DFT results

When 4H-Ge [P6_3/mmc, No. 194] (+1.5% biaxial strain parallel to (0001)) is calculated with GFN1-xTB (tight binding), the E(ε) − E(0) is 4.594 meV per atom and the direction-averaged in-plane stress σ_ip (positive for tension) is 1.938 GPa.
We ran PBEsol on YScIn2N4 [R-3m, No. 166] (under uniaxial strain of -1.5% in the [11-20] direction) and found that its E(ε) − E(0) is 2.606 meV per atom and its uniaxial stress σ (positive in tension) is -4.478 GPa.
When 4H-SiC [P63mc] (-1.6% biaxial strain in the (0001) plane) is calculated with PBE, the E(ε) − E(0) is 10.20 meV per atom and the direction-averaged in-plane stress σ_ip (positive for tension) is -9.949 GPa.
When PdPtCo2O4 [C2/m] (+2% biaxial strain in the (010) plane, other dimensions held) is calculated with SevenNet-l3i5 (machine-learned potential), the E(ε) − E(0) is 4.891 meV per atom and the direction-averaged in-plane stress σ_ip (positive for tension) is 0.666 GPa.
When MnP-type NiSi (+3% biaxial strain parallel to (001)) is calculated with r2SCAN (remark: doubtful), the E(ε) − E(0) is 21.19 meV per atom.
When Al2TaNbN4O2 [P1] (+2% biaxial strain in the (001) plane) is calculated with SevenNet-l3i5+D3(BJ) (machine-learned potential), the E(ε) − E(0) is 5.671 meV per atom and the direction-averaged in-plane stress σ_ip (positive for tension) is 2.813 GPa.
When MoCrS4 [P-6m2, No. 187] ((0001)-plane biaxial strain: +2.4%, cell clamped out of plane) is calculated with r2SCAN+rVV10, the E(ε) − E(0) is 16.69 meV per atom and the direction-averaged in-plane stress σ_ip (positive for tension) is 6.161 GPa.
We ran non-SCC DFTB (tight binding) on w-BN [P6_3mc, No. 186] (-1.2% biaxial strain parallel to (0001)) and found that its E(ε) − E(0) is 4.479 meV per atom and its direction-averaged in-plane stress σ_ip (positive for tension) is -9.731 GPa.
When Cs4HfZrI12 [R-3m, No. 166] ((10-10)-plane biaxial strain: +2%, cell clamped out of plane) is calculated with PET-OMat-S (machine-learned potential), the E(ε) − E(0) is 1.810 meV per atom and the direction-averaged in-plane stress σ_ip (positive for tension) is 0.277 GPa.
We ran PET-OMat-S (machine-learned potential) on ordered Sn0.25Si0.75C [P3m1, No. 156] ((0001)-plane biaxial strain: +3%, cell clamped out of plane) and found that its E(ε) − E(0) is 28.19 meV per atom and its direction-averaged in-plane stress σ_ip (positive for tension) is 11.91 GPa.
When TiCoGe [P-62m] (+0.75% biaxial strain in the (0001) plane) is calculated with MACE-MPA-0 (machine-learned potential), the E(ε) − E(0) is 0.864 meV per atom and the direction-averaged in-plane stress σ_ip (positive for tension) is 1.304 GPa.
We ran MACE-MPA-0 (machine-learned potential) on ZrTi2N3 [I4/mmm, No. 139] (-4.5% strain along the [100] axis, no transverse cell relaxation) and found that its E(ε) − E(0) is 31.92 meV per atom and its uniaxial stress σ (positive in tension) is -22.39 GPa.